Relaxed structures from a DFT study of interstitial Ta at the Frank partial of vacancy type in Si (Fd-3m)

They can include metastable forms and reference structures, such as a clean host or a free molecule. Learned potentials proposed many of the starting structures, and made any amorphous part.

The defect in the dipole's cell (Si616Ta, charge -1), relaxed in r2SCAN:
617
Lattice="21.269 -20.057 -2.2998 19.0102 20.057 1.6686 0 0 15.3992" pbc="T T T"
Si 34.029 -6.147 -0.567
Si 34.06 -3.77 -0.57
Si 36.262 -2.823 -0.597
Si 31.846 -7.138 -0.538
Si 29.527 -3.584 -0.536
Si 22.941 -13.408 -0.357
Si 22.979 -11.062 -0.364
Si 29.687 -10.645 -0.442
Si 25.206 -10.216 -0.393
Si 25.236 -7.872 -0.397
Si 20.752 -7.272 -0.362
Si 27.413 -6.929 -0.436
Si 20.78 -4.957 -0.363
Si 27.407 -4.596 -0.44
Si 22.99 -4.166 -0.381
Si 23.012 -1.865 -0.361
Si 18.655 -1.135 -0.387
Si 25.192 -1.064 -0.41
Si 18.359 -17.29 -0.33
Si 20.641 -16.536 -0.339
Si 20.682 -14.188 -0.335
Si 16.124 -13.313 -0.295
Si 16.174 -10.943 -0.291
Si 18.46 -10.327 -0.326
Si 18.507 -8.004 -0.339
Si 14.021 -6.855 -0.292
Si 14.049 -4.526 -0.331
Si 16.36 -4.158 -0.349
Si 24.987 1.194 -0.255
Si 11.742 -9.665 -0.185
Si 11.726 -7.284 -0.157
Si 7.335 -6.015 -0.076
Si 7.374 -3.608 -0.037
Si 9.652 -2.872 -0.044
Si 0.534 0.389 0.034
Si 2.787 -0.375 0.052
Si 7.297 0.438 0.136
Si 9.537 -0.35 0.247
Si 29.317 1.258 0.476
Si 30.772 -0.496 1.145
Si 13.212 -1.367 1.264
Si 33.071 -0.598 1.265
Si 39.672 -0.385 1.325
Si 37.423 0.38 1.317
Si 30.324 3.309 1.323
Si 30.727 -6.46 1.421
Si 30.739 -4.075 1.408
Si 32.929 -3.017 1.354
Si 15.494 -1.142 1.418
Si 32.723 3.648 1.363
Si 32.852 6.087 1.41
Si 26.33 -13.283 1.542
Si 26.36 -10.913 1.529
Si 28.55 -9.936 1.494
Si 28.584 -7.559 1.486
Si 24.123 -7.136 1.537
Si 24.157 -4.796 1.543
Si 26.358 -3.849 1.528
Si 19.729 -1.905 1.52
Si 21.897 -1.137 1.547
Si 15.456 1.121 1.519
Si 28.497 7.508 1.534
Si 28.482 9.86 1.549
Si 21.803 -17.291 1.585
Si 24.069 -16.498 1.575
Si 17.26 -14.129 1.619
Si 24.094 -14.139 1.566
Si 19.543 -13.429 1.595
Si 19.592 -11.086 1.594
Si 21.849 -10.318 1.566
Si 15.094 -10.07 1.644
Si 21.893 -7.98 1.561
Si 15.111 -7.726 1.626
Si 17.405 -7.224 1.588
Si 17.447 -4.926 1.573
Si 19.673 -4.21 1.56
Si 12.971 -3.644 1.593
Si 26.29 -1.506 1.598
Si 21.827 1.165 1.624
Si 17.565 1.94 1.59
Si 23.911 4.224 1.634
Si 26.219 7.019 1.626
Si 21.758 8.059 1.647
Si 21.773 10.378 1.65
Si 24.047 11.026 1.619
Si 24.068 13.38 1.63
Si 12.819 -10.609 1.719
Si 23.988 1.944 1.684
Si 17.354 4.215 1.669
Si 12.761 4.388 1.736
Si 26.175 4.698 1.673
Si 19.547 5.007 1.654
Si 19.528 7.314 1.67
Si 14.973 7.774 1.712
Si 15.006 10.131 1.72
Si 17.226 11.028 1.688
Si 17.257 13.381 1.693
Si 19.508 14.189 1.669
Si 19.536 16.538 1.68
Si 21.808 17.302 1.668
Si 8.392 -6.936 1.84
Si 10.647 -6.337 1.794
Si 10.662 -3.925 1.839
Si 12.784 6.761 1.754
Si 10.547 10.528 1.774
Si 3.95 -3.53 1.917
Si 6.224 -2.783 1.904
Si 10.677 3.122 1.934
Si 6.196 3.646 1.939
Si 6.204 6.034 1.913
Si 8.391 7.016 1.88
Si 6.171 -0.378 2.036
Si 3.927 0.41 1.989
Si 3.953 2.798 1.951
Si 28.022 0.082 2.132
Si 10.567 0.663 2.23
Si 12.622 -0.127 3.131
Si 29.793 -1.004 3.206
Si 36.291 -0.416 3.234
Si 34.056 0.373 3.207
Si 31.861 -7.159 3.342
Si 34.028 -6.129 3.297
Si 34.048 -3.741 3.291
Si 36.259 -2.817 3.256
Si 33.921 2.804 3.266
Si 36.208 3.557 3.265
Si 29.688 -10.646 3.415
Si 27.447 -6.869 3.426
Si 29.587 -3.383 3.356
Si 16.523 -1.895 3.352
Si 18.68 -1.14 3.436
Si 14.24 1.569 3.435
Si 29.538 4.145 3.397
Si 29.569 6.527 3.433
Si 31.833 7.059 3.362
Si 18.362 -17.286 3.522
Si 20.644 -16.532 3.512
Si 20.687 -14.183 3.517
Si 22.947 -13.399 3.494
Si 22.989 -11.049 3.488
Si 18.455 -10.337 3.524
Si 25.219 -10.192 3.459
Si 18.493 -8.016 3.512
Si 25.258 -7.838 3.459
Si 20.735 -7.291 3.489
Si 20.752 -4.981 3.487
Si 14.05 -4.531 3.517
Si 27.473 -4.51 3.454
Si 16.361 -4.16 3.496
Si 22.957 -4.206 3.473
Si 22.871 -1.916 3.498
Si 25 -1.101 3.514
Si 18.616 1.159 3.495
Si 20.766 1.935 3.539
Si 25.133 7.85 3.55
Si 25.137 10.185 3.541
Si 27.409 10.75 3.488
Si 16.139 -13.32 3.558
Si 16.171 -10.953 3.561
Si 14.018 -6.863 3.556
Si 27.268 3.738 3.563
Si 13.966 3.846 3.634
Si 20.641 4.241 3.572
Si 16.153 4.8 3.603
Si 22.843 4.979 3.567
Si 16.143 7.125 3.628
Si 22.862 7.282 3.565
Si 18.361 7.99 3.598
Si 18.379 10.322 3.607
Si 20.626 11.111 3.579
Si 20.655 13.449 3.588
Si 16.112 14.113 3.625
Si 22.928 14.17 3.561
Si 16.135 16.478 3.628
Si 18.386 17.295 3.611
Si 11.739 -9.684 3.664
Si 11.724 -7.297 3.691
Si 24.944 1.166 3.653
Si 11.647 7.446 3.693
Si 11.686 9.828 3.697
Si 13.865 10.833 3.658
Si 13.899 13.202 3.661
Si 7.332 -6.007 3.775
Si 7.373 -3.603 3.813
Si 9.652 -2.871 3.805
Si 9.534 6.29 3.805
Si 2.786 -0.372 3.905
Si 0.534 0.391 3.889
Si 27.227 1.418 3.859
Si 7.338 2.868 3.868
Si 9.528 3.867 3.853
Si 7.297 0.44 3.986
Si 9.538 -0.349 4.097
Si 30.757 0.29 5.035
Si 13.227 -1.37 5.109
Si 32.975 -0.478 5.12
Si 32.901 -2.93 5.197
Si 39.665 -0.382 5.179
Si 37.413 0.384 5.17
Si 30.555 2.922 5.221
Si 32.827 3.649 5.234
Si 28.552 -9.925 5.346
Si 28.593 -7.542 5.343
Si 30.728 -6.43 5.273
Si 30.755 -4.026 5.261
Si 15.512 -1.144 5.259
Si 32.873 6.081 5.269
Si 21.798 -17.289 5.44
Si 24.066 -16.495 5.428
Si 24.095 -14.136 5.418
Si 19.545 -13.43 5.449
Si 26.33 -13.278 5.393
Si 19.589 -11.089 5.446
Si 26.363 -10.905 5.381
Si 21.846 -10.323 5.418
Si 21.882 -7.988 5.413
Si 17.392 -7.235 5.439
Si 24.11 -7.146 5.39
Si 17.433 -4.937 5.423
Si 24.123 -4.814 5.402
Si 19.656 -4.223 5.414
Si 26.312 -3.87 5.39
Si 12.973 -3.647 5.441
Si 19.68 -1.917 5.381
Si 21.832 -1.147 5.424
Si 15.468 1.119 5.351
Si 17.581 1.934 5.413
Si 28.51 7.435 5.373
Si 28.489 9.811 5.39
Si 17.264 -14.131 5.479
Si 15.085 -10.086 5.495
Si 15.1 -7.74 5.476
Si 26.122 -1.562 5.501
Si 21.758 1.154 5.486
Si 17.351 4.208 5.513
Si 23.92 4.2 5.487
Si 26.206 4.621 5.478
Si 19.539 5.002 5.497
Si 26.228 6.958 5.451
Si 19.526 7.31 5.513
Si 21.755 8.057 5.49
Si 21.77 10.376 5.495
Si 17.226 11.029 5.539
Si 24.041 11.034 5.464
Si 17.258 13.381 5.545
Si 24.065 13.387 5.478
Si 19.507 14.191 5.519
Si 19.536 16.54 5.532
Si 21.806 17.306 5.518
Si 12.809 -10.629 5.571
Si 10.648 -6.341 5.64
Si 23.906 1.92 5.56
Si 12.762 4.386 5.585
Si 12.785 6.758 5.604
Si 14.973 7.771 5.564
Si 15.007 10.128 5.575
Si 10.555 10.514 5.643
Si 8.393 -6.945 5.679
Si 10.663 -3.927 5.686
Si 8.391 7.015 5.735
Si 3.949 -3.526 5.766
Si 6.223 -2.777 5.753
Si 3.928 0.412 5.84
Si 3.949 2.8 5.802
Si 10.678 3.121 5.783
Si 6.194 3.646 5.791
Si 6.204 6.033 5.766
Si 6.172 -0.374 5.886
Si 27.717 0.157 5.866
Si 10.575 0.661 6.078
Si 29.694 -0.705 6.894
Si 12.635 -0.127 6.974
Si 34.023 -6.099 7.136
Si 34.032 -3.697 7.126
Si 29.584 -3.198 7.129
Si 36.256 -2.81 7.106
Si 36.279 -0.412 7.091
Si 34.038 0.379 7.071
Si 36.231 3.557 7.133
Si 31.865 -7.149 7.181
Si 16.511 -1.898 7.211
Si 33.958 2.805 7.155
Si 29.575 3.99 7.21
Si 31.829 7.033 7.215
Si 22.949 -13.395 7.347
Si 22.992 -11.044 7.339
Si 29.691 -10.644 7.262
Si 25.224 -10.178 7.31
Si 25.267 -7.819 7.308
Si 20.724 -7.3 7.341
Si 27.459 -6.827 7.273
Si 20.734 -4.992 7.342
Si 27.497 -4.447 7.294
Si 16.355 -4.164 7.348
Si 22.935 -4.216 7.335
Si 18.664 -1.143 7.308
Si 18.573 1.156 7.348
Si 14.257 1.567 7.275
Si 29.581 6.426 7.252
Si 27.411 10.736 7.318
Si 18.358 -17.286 7.396
Si 20.643 -16.531 7.374
Si 20.687 -14.181 7.372
Si 16.129 -13.328 7.413
Si 16.164 -10.961 7.414
Si 18.448 -10.344 7.376
Si 18.484 -8.024 7.363
Si 14.014 -6.867 7.406
Si 14.045 -4.535 7.367
Si 22.799 -1.931 7.378
Si 24.91 -1.112 7.429
Si 20.71 1.935 7.394
Si 27.268 3.72 7.397
Si 20.629 4.242 7.415
Si 22.832 4.978 7.404
Si 22.856 7.28 7.406
Si 25.13 7.839 7.363
Si 18.362 7.987 7.444
Si 25.137 10.176 7.369
Si 20.625 11.111 7.425
Si 20.656 13.449 7.436
Si 22.926 14.175 7.408
Si 11.735 -9.687 7.511
Si 11.72 -7.3 7.539
Si 24.856 1.157 7.533
Si 13.969 3.841 7.481
Si 16.155 4.793 7.451
Si 16.146 7.117 7.475
Si 11.653 7.435 7.548
Si 18.38 10.32 7.455
Si 13.868 10.835 7.511
Si 13.901 13.208 7.514
Si 16.114 14.116 7.477
Si 16.134 16.482 7.479
Si 18.385 17.297 7.462
Si 7.332 -6.004 7.613
Si 11.695 9.813 7.555
Si 7.374 -3.601 7.657
Si 9.653 -2.87 7.653
Si 0.536 0.392 7.738
Si 27.132 1.42 7.715
Si 7.338 2.867 7.718
Si 9.529 3.864 7.703
Si 9.536 6.285 7.656
Si 2.788 -0.373 7.755
Si 7.3 0.439 7.836
Si 9.542 -0.35 7.944
Si 30.623 0.323 8.927
Si 30.721 -3.972 9.05
Si 32.88 -2.92 9.045
Si 13.222 -1.365 8.961
Si 32.882 -0.471 8.957
Si 39.671 -0.384 9.026
Si 37.422 0.385 9.014
Si 30.712 -6.396 9.083
Si 15.505 -1.142 9.117
Si 30.524 2.926 9.142
Si 32.807 3.636 9.102
Si 32.862 6.071 9.131
Si 26.332 -13.276 9.241
Si 26.364 -10.903 9.228
Si 28.552 -9.921 9.187
Si 28.593 -7.536 9.182
Si 24.11 -7.14 9.238
Si 26.321 -3.852 9.239
Si 15.459 1.121 9.21
Si 28.506 7.421 9.18
Si 28.488 9.802 9.214
Si 21.806 -17.29 9.292
Si 24.072 -16.495 9.278
Si 17.249 -14.14 9.336
Si 24.097 -14.135 9.268
Si 19.535 -13.435 9.302
Si 19.585 -11.093 9.296
Si 21.843 -10.323 9.268
Si 15.082 -10.082 9.345
Si 21.883 -7.988 9.262
Si 15.1 -7.737 9.327
Si 17.391 -7.234 9.291
Si 17.429 -4.936 9.276
Si 24.129 -4.806 9.252
Si 19.651 -4.222 9.271
Si 12.973 -3.642 9.29
Si 19.676 -1.916 9.256
Si 21.826 -1.145 9.32
Si 21.7 1.155 9.335
Si 17.569 1.936 9.276
Si 23.902 4.21 9.325
Si 26.178 4.673 9.276
Si 19.539 5.005 9.346
Si 26.214 6.993 9.271
Si 21.752 8.059 9.333
Si 21.77 10.378 9.34
Si 24.04 11.036 9.296
Si 24.066 13.388 9.318
Si 12.807 -10.622 9.421
Si 26.111 -1.544 9.375
Si 23.829 1.932 9.42
Si 17.35 4.211 9.365
Si 12.767 4.376 9.435
Si 19.524 7.312 9.362
Si 14.979 7.764 9.411
Si 15.014 10.12 9.421
Si 17.23 11.025 9.388
Si 17.263 13.379 9.393
Si 19.511 14.189 9.369
Si 19.538 16.539 9.381
Si 21.808 17.304 9.369
Si 8.392 -6.931 9.516
Si 10.648 -6.335 9.487
Si 10.663 -3.924 9.535
Si 12.792 6.746 9.454
Si 10.557 10.519 9.486
Si 3.952 -3.533 9.616
Si 6.226 -2.784 9.603
Si 10.679 3.117 9.633
Si 6.196 3.647 9.639
Si 6.205 6.035 9.615
Si 8.392 7.015 9.582
Si 6.174 -0.379 9.735
Si 3.931 0.41 9.689
Si 3.952 2.799 9.651
Si 27.649 0.236 9.76
Si 10.572 0.66 9.929
Si 29.583 -0.831 10.781
Si 12.628 -0.127 10.829
Si 34.041 -3.737 10.944
Si 36.254 -2.818 10.948
Si 36.277 -0.416 10.918
Si 34.03 0.367 10.881
Si 31.854 -7.145 10.994
Si 34.025 -6.125 10.965
Si 29.546 -3.27 10.952
Si 33.891 2.794 11.05
Si 36.189 3.547 11.002
Si 29.69 -10.648 11.102
Si 27.447 -6.853 11.116
Si 27.473 -4.489 11.146
Si 16.508 -1.893 11.069
Si 14.252 1.567 11.135
Si 29.51 4.085 11.076
Si 29.553 6.481 11.084
Si 31.811 7.043 11.066
Si 27.406 10.757 11.141
Si 18.36 -17.289 11.237
Si 20.644 -16.534 11.219
Si 20.686 -14.184 11.219
Si 22.947 -13.398 11.195
Si 22.989 -11.048 11.188
Si 18.442 -10.347 11.224
Si 25.219 -10.187 11.158
Si 18.487 -8.024 11.213
Si 25.261 -7.832 11.154
Si 20.728 -7.296 11.191
Si 20.745 -4.986 11.192
Si 14.048 -4.525 11.217
Si 16.358 -4.158 11.201
Si 22.946 -4.204 11.189
Si 22.873 -1.915 11.249
Si 18.658 -1.136 11.173
Si 18.567 1.162 11.212
Si 27.206 3.814 11.183
Si 25.119 7.874 11.191
Si 25.131 10.201 11.208
Si 16.095 -13.342 11.262
Si 16.156 -10.968 11.262
Si 14.02 -6.854 11.256
Si 20.702 1.945 11.261
Si 13.97 3.841 11.335
Si 20.63 4.251 11.266
Si 16.156 4.794 11.304
Si 22.833 4.992 11.251
Si 16.148 7.118 11.327
Si 22.852 7.293 11.253
Si 18.366 7.986 11.297
Si 18.383 10.319 11.306
Si 13.87 10.833 11.348
Si 20.629 11.109 11.276
Si 13.903 13.206 11.343
Si 20.659 13.446 11.286
Si 16.117 14.114 11.322
Si 22.931 14.166 11.259
Si 16.135 16.48 11.323
Si 18.386 17.295 11.31
Si 11.74 -9.664 11.358
Si 11.726 -7.283 11.388
Si 25.009 -1.121 11.369
Si 24.787 1.147 11.36
Si 11.655 7.432 11.392
Si 11.698 9.809 11.394
Si 7.335 -6.014 11.467
Si 7.375 -3.608 11.51
Si 9.652 -2.872 11.504
Si 9.538 6.283 11.502
Si 2.79 -0.376 11.603
Si 0.539 0.39 11.587
Si 27.01 1.55 11.578
Si 7.339 2.865 11.566
Si 9.53 3.862 11.551
Si 7.299 0.437 11.685
Si 9.539 -0.351 11.795
Si 30.9 -0.101 12.737
Si 13.213 -1.365 12.815
Si 33.12 -0.643 12.816
Si 30.718 -6.434 12.918
Si 30.72 -4.03 12.879
Si 32.93 -3.043 12.899
Si 39.665 -0.385 12.869
Si 37.412 0.381 12.856
Si 28.553 -9.936 13.033
Si 28.587 -7.559 13.025
Si 15.495 -1.141 12.971
Si 32.612 3.589 12.965
Si 32.817 6.041 12.979
Si 28.484 7.523 12.997
Si 28.479 9.87 13.047
Si 21.807 -17.292 13.137
Si 24.072 -16.498 13.125
Si 24.096 -14.14 13.115
Si 19.535 -13.431 13.146
Si 26.331 -13.283 13.089
Si 19.589 -11.087 13.143
Si 26.362 -10.912 13.075
Si 21.848 -10.314 13.115
Si 21.899 -7.973 13.108
Si 17.407 -7.218 13.14
Si 24.13 -7.115 13.084
Si 17.444 -4.923 13.127
Si 24.18 -4.769 13.09
Si 19.666 -4.211 13.12
Si 26.357 -3.734 13.068
Si 12.971 -3.643 13.142
Si 19.696 -1.907 13.107
Si 26.594 -1.367 13.117
Si 15.46 1.121 13.07
Si 17.57 1.939 13.142
Si 30.2 3 13.074
Si 26.167 4.769 13.092
Si 26.197 7.072 13.112
Si 17.248 -14.136 13.173
Si 15.105 -10.05 13.192
Si 15.117 -7.712 13.176
Si 21.849 -1.132 13.163
Si 21.706 1.169 13.201
Si 17.353 4.213 13.219
Si 23.91 4.233 13.174
Si 19.544 5.006 13.202
Si 19.529 7.313 13.217
Si 21.759 8.061 13.19
Si 21.773 10.379 13.195
Si 17.23 11.026 13.237
Si 24.047 11.025 13.159
Si 17.262 13.378 13.242
Si 24.069 13.379 13.176
Si 19.511 14.187 13.218
Si 19.539 16.537 13.23
Si 21.81 17.301 13.218
Si 12.835 -10.574 13.268
Si 10.648 -6.337 13.341
Ta 28.706 0.578 13.297
Si 23.836 1.953 13.271
Si 12.765 4.382 13.287
Si 12.789 6.753 13.305
Si 14.977 7.769 13.26
Si 15.011 10.126 13.267
Si 10.552 10.521 13.316
Si 8.393 -6.941 13.379
Si 10.661 -3.925 13.387
Si 8.393 7.013 13.427
Si 3.952 -3.534 13.467
Si 6.226 -2.786 13.453
Si 3.931 0.408 13.538
Si 3.955 2.797 13.5
Si 10.678 3.12 13.483
Si 6.197 3.645 13.488
Si 6.206 6.033 13.461
Si 6.174 -0.38 13.585
Si 10.568 0.662 13.78
Si 29.567 -1.28 14.696
Si 12.623 -0.125 14.682
Si 27.132 1.875 14.663
Si 36.299 -0.422 14.782
Si 34.062 0.36 14.763
Si 33.886 2.795 14.83
Si 36.185 3.548 14.827
Si 16.505 -1.893 14.916
Si 29.495 4.444 14.86
Si 29.547 6.735 14.937
Si 31.838 7.108 14.906
Si 14.245 1.569 14.988
Si 27.41 10.744 15.017
Si 18.582 1.162 15.074
Si 20.722 1.944 15.131
Si 27.223 4.101 15.077
Si 20.64 4.25 15.123
Si 22.843 4.995 15.106
Si 22.858 7.294 15.114
Si 25.132 7.849 15.086
Si 18.366 7.988 15.149
Si 25.137 10.184 15.083
Si 20.63 11.108 15.129
Si 20.658 13.446 15.138
Si 22.932 14.165 15.111
Si 13.969 3.845 15.186
Si 16.155 4.799 15.156
Si 16.146 7.123 15.178
Si 11.649 7.445 15.24
Si 11.687 9.826 15.24
Si 18.382 10.32 15.157
Si 13.866 10.835 15.197
Si 13.897 13.206 15.192
Si 16.113 14.113 15.17
Si 16.133 16.478 15.17
Si 18.385 17.294 15.158
Si 7.339 2.867 15.416
Si 9.529 3.866 15.401
Si 9.536 6.289 15.352
